At the harmonic transition-state theory on RPBE//rev-vdW-DF2 level, the reaction Rh(acac)(cod)* → Rh(CH3C(O)CHC(CH2)O)(cod)* + H* on Rh(211) precovered with 5.6 Al per nm² (1.78 nm² cell, acac: acetylacetonate, cod: 1,5-cyclooctadiene) (remark: it may split as it lands; may be too fast, as any rise to the separated fragments isn't counted) shows a 200 °C forward rate constant, log10(k/s⁻¹) of 8.5, a 300 °C forward rate constant, log10(k/s⁻¹) of 9.3 and a 400 °C forward rate constant, log10(k/s⁻¹) of 9.9.